DFT results

Within r2SCAN with spin-orbit coupling, the erbium copper antimonide Er$_3$Cu$_3$Sb$_4$ [I-43d] (temperature: 300, doping: 20) is found to have an electron m*$_{cond}$ at n = 10²⁰ cm⁻³ and 300 K of 0.35 m_0, a doping-optimized n-type power factor at room temperature for a 10 fs scattering time of 3.9 μW/(cm K²), a peak thermoelectric power factor (PF) for electrons along the most favorable axis at room temperature with a constant relaxation time of 10 fs of 3.9 μW/(cm K²), a conductivity effective mass at a hole concentration of 10²⁰ cm⁻³ and 300 K of 0.88 m_0, a peak thermoelectric power factor (PF) for holes at room temperature with a constant relaxation time of 10 fs of 9.3 μW/(cm K²) and a maximum p-type power factor along the best axis at room temperature (τ = 10 fs) of 9.3 μW/(cm K²).
the copper indium tin selenide CuInSnSe$_4$ [I-4] (temperature: 300, doping: 20) was studied in r2SCAN with spin-orbit coupling, where its electron m*$_{cond}$ at n = 10²⁰ cm⁻³ and 300 K equals 0.30 m_0, its doping-optimized n-type power factor at room temperature for a 10 fs scattering time equals 1.4 μW/(cm K²), its peak thermoelectric power factor (PF) for electrons along the most favorable axis at room temperature with a constant relaxation time of 10 fs equals 1.5 μW/(cm K²), its conductivity effective mass at a hole concentration of 10²⁰ cm⁻³ and 300 K equals 1.21 m_0, its peak thermoelectric power factor (PF) for holes at room temperature with a constant relaxation time of 10 fs equals 17.6 μW/(cm K²) and its maximum p-type power factor along the best axis at room temperature (τ = 10 fs) equals 17.7 μW/(cm K²).
hexagonal antiperovskite Ba$_3$SbN (temperature: 300, doping: 20) was studied in r2SCAN with spin-orbit coupling, where its electron m*$_{cond}$ at n = 10²⁰ cm⁻³ and 300 K equals 0.51 m_0, its doping-optimized n-type power factor at room temperature for a 10 fs scattering time equals 6.6 μW/(cm K²), its peak thermoelectric power factor (PF) for electrons along the most favorable axis at room temperature with a constant relaxation time of 10 fs equals 8.5 μW/(cm K²), its conductivity effective mass at a hole concentration of 10²⁰ cm⁻³ and 300 K equals 0.50 m_0, its peak thermoelectric power factor (PF) for holes at room temperature with a constant relaxation time of 10 fs equals 2.5 μW/(cm K²) and its maximum p-type power factor along the best axis at room temperature (τ = 10 fs) equals 3.1 μW/(cm K²).